| Formula | Symmetry | System | Method | Remark | Result |
|---|---|---|---|---|---|
| Ag2Ni3Sn2 | Cm, #8 | (010)-oriented surface, 6.0 Å thick film | GGA-PBEsol | - | N(E) within ~0.2 eV of E_F 0.721 states/eV per atom |
| PdTiMoS6 | Cm | - | PBE+D3(BJ) | - | N(E) within ~0.2 eV of E_F 0.205 states/eV per atom |
| CoRuTa2 | P4/mmm, #123 | (110)-oriented surface, 8.5 Å thick film | PBE+rVV10L | - | N(E) within ~0.2 eV of E_F 0.933 states/eV per atom |
| Ge2Si2TiW | C2, #5 | (100)-oriented surface, 4.2 Å thick film | LDA | - | N(E) within ~0.2 eV of E_F 0.601 states/eV per atom |
| Al3Cu | P-3m1, #164 | (10-10)-oriented surface, 4.8 Å thick film | GGA-PBEsol | doubtful: the k-mesh, or the interpolation on it, may be too coarse | N(E) within ~0.2 eV of E_F 0.210 states/eV per atom |
| PtSSe3V | Pm, #6 | free-standing 2D crystal, 1-layer slab | LDA | - | N(E) within ~0.2 eV of E_F 0.559 states/eV per atom; DOS spin polarization near E_F 44.45 %; maximum site-projected spin moment 0.814 Bohr magnetons |
| AlB2-type B2Zr | - | - | LDA | - | N(E) within ~0.2 eV of E_F 0.107 states/eV per atom |
| HfTiSi4 | Amm2 | (010) surface, 5.4 Å film | GGA-PBEsol | - | N(E) within ~0.2 eV of E_F 0.825 states/eV per atom |
| AlCo | R-3m, #166 | - | GGA-PBEsol | - | N(E) within ~0.2 eV of E_F 0.927 states/eV per atom; Fermi velocity averaged over the Fermi surface 3.313 10⁵ m/s; DOS spin polarization near E_F -35.71 %; maximum site-projected spin moment 0.703 Bohr magnetons |
| Al | Fm-3m, #225 | (110)-oriented surface, 5.7 Å thick film | r²SCAN | doubtful | N(E) within ~0.2 eV of E_F 0.263 states/eV per atom |
| Pt2Ga3 | - | (0001) film, about 10 Å thick | GGA-PBE | - | N(E) within ~0.2 eV of E_F 0.251 states/eV per atom |
| HfN3TiZr | Imm2, #44 | (010)-oriented surface, 6.7 Å thick film | GGA-PBEsol | - | N(E) within ~0.2 eV of E_F 0.354 states/eV per atom |
| NNbTa | P4/nmm, #129 | (100)-oriented surface, 7.9 Å thick film | r²SCAN | - | N(E) within ~0.2 eV of E_F 0.642 states/eV per atom |
| vacancy-ordered double perovskite Cl6Cs2W | Fm-3m, #225 | (111)-oriented surface, 6.1 Å thick film | r²SCAN | doubtful: the average over energy may be far from the value at the Fermi level itself, and can even change the other way | N(E) within ~0.2 eV of E_F 1.566 states/eV per atom |
| Au2Y3 | P4/mbm, #127 | (100)-oriented surface, 12.1 Å thick film | GGA-PBEsol | - | N(E) within ~0.2 eV of E_F 1.145 states/eV per atom |
| rock-salt InN | Fm-3m | (110) surface, 11.5 Å film | optB86b-vdW | - | N(E) within ~0.2 eV of E_F 0.176 states/eV per atom |
| NbO4V | I-4m2, #119 | - | r²SCAN | - | N(E) within ~0.2 eV of E_F 0.246 states/eV per atom; DOS spin polarization near E_F 82.19 %; maximum site-projected spin moment 1.805 Bohr magnetons |
| MnO | - | (001)-oriented film, thickness ≈ 11 Å, Cu substituted for the outermost Mn | GGA-PBEsol | - | N(E) within ~0.2 eV of E_F 0.395 states/eV per atom; DOS spin polarization near E_F 49.27 %; maximum site-projected spin moment 4.254 Bohr magnetons |
| Hf3CN2 | Immm | - | r²SCAN | - | N(E) within ~0.2 eV of E_F 0.244 states/eV per atom |
| LaAl4 | I4/mmm | - | GGA-PBEsol | - | N(E) within ~0.2 eV of E_F 0.507 states/eV per atom |
| B4Fe2Mo | Immm, #71 | (001)-oriented surface, 6.3 Å thick film | LDA | - | N(E) within ~0.2 eV of E_F 0.699 states/eV per atom; DOS spin polarization near E_F -30.34 %; maximum site-projected spin moment 1.422 Bohr magnetons |
| FeNi4Pd2 | C2/m, #12 | (100)-oriented surface, 4.2 Å thick film | GGA-PBEsol | - | N(E) within ~0.2 eV of E_F 1.592 states/eV per atom; DOS spin polarization near E_F -79.50 %; maximum site-projected spin moment 2.991 Bohr magnetons |
| TaOs2Al | Fm-3m | - | GGA-PBEsol | - | N(E) within ~0.2 eV of E_F 0.056 states/eV per atom |
| Li2RhGa | F-43m | - | GGA-PBEsol | - | N(E) within ~0.2 eV of E_F 0.330 states/eV per atom; Fermi velocity averaged over the Fermi surface 7.793 10⁵ m/s |
| ordered W0.5Mo0.5Ge0.5Si1.5 | Amm2, #38 | (010)-oriented surface, 4.6 Å thick film | PBE+rVV10L | doubtful | N(E) within ~0.2 eV of E_F 0.737 states/eV per atom |
| Al3CoNi2 | P-3m1, #164 | (10-10)-oriented surface, 14.0 Å thick film | GGA-PBEsol | - | N(E) within ~0.2 eV of E_F 0.620 states/eV per atom |
| α-Ti | P63/mmc, #194 | (0001)-oriented surface, 11.3 Å thick film | GGA-PBE | - | N(E) within ~0.2 eV of E_F 1.338 states/eV per atom |
| MoNb | Cmmm, #65 | (010)-oriented surface, 9.2 Å thick film | AM05 | - | N(E) within ~0.2 eV of E_F 0.901 states/eV per atom |
| Zr | - | (0001)-oriented film, thickness ≈ 8 Å | revPBE | - | N(E) within ~0.2 eV of E_F 1.337 states/eV per atom |
| L12 Pt3Zn | - | - | GGA-PBEsol | - | N(E) within ~0.2 eV of E_F 0.896 states/eV per atom |
| L11 CoPt | - | (10-10)-oriented surface, 3.8 Å thick film | GGA-PBEsol | - | N(E) within ~0.2 eV of E_F 1.317 states/eV per atom; DOS spin polarization near E_F -65.15 %; maximum site-projected spin moment 2.016 Bohr magnetons |
| SnGe | P3m1 | - | LDA | - | N(E) within ~0.2 eV of E_F 0.150 states/eV per atom |